1. unpassivated silicon (100) in the p(2×2) tilted-dimer structure, Al atom (in C4H10AlO; bonded to O and C, and to Si of the surface) of reacted AlMe2(OiPr) (split into C4H10AlO (on Si) and CH3 (on Si)), coverage 0.85 per nm²: PBEsol ΔSCF on r²SCAN+rVV10 geometries (remark: not checked against measurements; other products may be lower) Al 2p3/2 BE shift from Al coordinated to O and 2 C in dimethylaluminum isopropoxide (DMAI) vapor -0.31 eV
2. 4% biaxially tensile-strained free-standing ML 2H-WS$_{2}$ containing one C_S defect: r²SCAN+rVV10 (remark: not checked against measurements) formation energy when neutral (from graphite and α-S) 3.77 eV
3. bare NiAl(110) surface, surface Ni atom (bonded to 6 Al and 4 Ni, and to C of the adsorbate; level with the adsorbate-free surface's top heavy atom) beside reacted Cr(CO)6 (split into C5CrO5 (on Al and Ni) and CO (on Ni)), coverage 1.08 per nm²: r²SCAN on r²SCAN+rVV10 geometries (remark: other products may be lower) ground-state QTAIM charge of Ni -1.31 e, QTAIM charge of Ni in the presence of the core hole, including the hole's charge -0.63 e
4. gaseous Si(CF3)Cl3, name: trichloro(trifluoromethyl)silane: binary-encounter-Bethe (BEB) theory on Hartree-Fock orbitals with an ωB97M-V threshold (remark: not checked against measurements) electron-impact TICS at 200 eV 12.0 Å², electron-impact TICS at 500 eV 7.36 Å², electron-impact TICS at 1000 eV 4.55 Å²
5. gas-phase dissociative ionization e⁻ + SnH(OMe)2 → Sn(OMe)2 + H⁺ + 2 e⁻: ωB97M-V//ωB97X-D3(BJ) (remark: not checked against measurements) thermodynamic energy threshold E$_{thr}$ at 0 K 14.36 eV
6. ZnTe [F$\bar{4}$3m], selenium on a tellurium site at a coherent twin boundary (CTB) on (111), a rotation twin, charge 0: PBEsol on r²SCAN geometries (remark: not checked against measurements) ΔE$_{seg}$ (site adjacent to the fault plane, nearest position, negative = segregation favored) 0.005 eV, E$_{seg}$ at the most stable site near the fault, negative for binding 0.001 eV
7. shorted metal-ferroelectric-metal structure of Pca2_1 Hf$_{0.5}$Zr$_{0.5}$O$_{2}$(001) with Mo(110) as top and bottom electrodes, 8 cation planes thick, ordered alloy, bcc Mo strained to fit the film, abrupt single-domain model, polarization counted from cubic fluorite, with 1/2 O removed and 1/2 F added for each outermost cation at its top interface, polarized toward the top interface: PBEsol on r²SCAN+rVV10 geometries (remark: not checked against measurements; includes any change in the interface's reconstruction) energy change from the stoichiometric interface (relative to O2 and F2 at 0 K, uncorrected) 0.28 eV per O replaced
8. polar orthorhombic (Pca21) HfO2 with Y on 6.25% of the cation sites and Ta on 6.25% of the cation sites, (001) film at -2% biaxial strain, one quasi-random Hf28Y2Ta2O64 cell: r²SCAN+rVV10 (remark: not checked against measurements) mean static k value at fixed strain 20.1, out-of-plane static dielectric constant at fixed strain 21.1, direction-averaged optical permittivity 4.77, clamped static relative permittivity along a (long axis) 18.0, static dielectric constant along b at fixed strain 21.3, static dielectric constant along the polar c axis at fixed strain 21.1